Computed values

With rev-vdW-DF2, we obtain for atomic oxygen adsorbed as a layer on Si-terminated C54-TiSi2(111) (1.36 nm² surface supercell) (remark: not checked against measurements; the surface itself rearranges; lies above a mixture of thinner and denser layers in rev-vdW-DF2) an average formation energy per adsorbate with respect to O2 gas, 2.2 adsorbates/nm² of -3.60 eV, an average formation energy per adsorbate with respect to O2 gas, 4.4 adsorbates/nm² of -3.65 eV, an average formation energy per adsorbate with respect to O2 gas, 6.6 adsorbates/nm² of -3.76 eV, an average formation energy per adsorbate with respect to O2 gas, 8.8 adsorbates/nm² of -3.70 eV, an average formation energy per adsorbate with respect to O2 gas, 11.0 adsorbates/nm² of -3.69 eV and an average formation energy per adsorbate with respect to O2 gas, 13.2 adsorbates/nm² of -3.78 eV. With PBEsol + defect scattering theory, we obtain for a Cr substitutional (CrTa) in Ta (#229) (remark: it's magnetic in only some functionals) a Δρ_0/c in the dilute limit of 0.491 μΩ cm per at.%. With RPBE//rev-vdW-DF2, we obtain for CH2NCH2* dissociation to CH2NCH* + H* on Ni-terminated δ-Ni2Si(100) (cell axes ordered b < a < c) (remark: not checked against measurements) a reaction energy with each species adsorbed separately of 0.29 eV. Calculations on an isolated pair of neutral Al and Os atoms (lowest electronic state found, relative to the separate atoms) with scalar-relativistic PBE0 (remark: not checked against measurements; lacks spin-orbit coupling, which matters here) yield a pair potential V(r) at r = 1.5 Å of 10.89 eV, a pair potential V(r) at r = 1.6 Å of 5.909 eV, a pair potential V(r) at r = 1.8 Å of 0.252 eV, a pair potential V(r) at r = 2 Å of -1.933 eV and a pair potential V(r) at r = 2.2 Å of -2.658 eV. With LAK on r2SCAN geometries, we obtain for the 12 In atoms in amorphous In-Ga-Zn oxide (In:Ga:Zn = 1:4:1) (defect-free, quenched sample 2) (remark: such values missed their lab check, which had only other elements; a learned potential made the glass) a ¹¹⁵In C_Q magnitude averaged over all sites of 207 MHz, an average absolute nuclear quadrupole coupling constant (C_Q) of ¹¹⁵In for the 7 sites with 5-fold oxygen coordination of 232 MHz and an average absolute nuclear quadrupole coupling constant (C_Q) of ¹¹⁵In for the 4 sites with 6-fold oxygen coordination of 166 MHz. With r2SCAN, we obtain for the F-terminated Si dangling bond (Si2O≡Si-F) near the Al2O3/Si(001) interface (0.6 Å above the lower Si(001)/Al2O3 interface, in the Si, interface 2) (remark: one site in one model; the site was built around H, so may be tight; a lower structure may be missing; not checked against measurements) a binding energy (positive = bound) relative to interstitial F located 8.0 Å into the Si, with the Fermi level at the Si valence band maximum of 3.04 eV, a binding energy E_b vs. F_i located 8.0 Å into the Si (E_F at mid-gap of Si, positive = bound) of 3.32 eV and a binding energy relative to interstitial F at a depth of 8.0 Å in the Si (positive if bound) with the Fermi level at the Si conduction band minimum of 2.95 eV. Calculations on the third transition state in the aqueous cleavage of the Si-N bond of Si(NH2)3-NHSiH3 (a cluster model of silicon nitride) by acetic acid (3 further explicit waters, etchant at 1 mol/L, associative path; at this point: Si-O forms) with B3LYP-D4/C-PCM yield a Si–N distance to the leaving group of 1.763 Å, a modulus of the imaginary frequency ω_i of 77 cm-1, a bond-forming Si–O distance of 2.567 Å and a ∠(forming bond, bond to LG) of 77 deg. With rev-vdW-DF2, we obtain for bis(hexafluoroacetylacetonato)copper adsorbed on bare Cu(111) (undissociated, 0.67 molecules/nm²) (remark: the same calculation in r2SCAN+rVV10 missed its lab check; partly dissociated, with a bond stretched by over 18%) a binding energy to the surface (negative if bound) of -1.71 eV.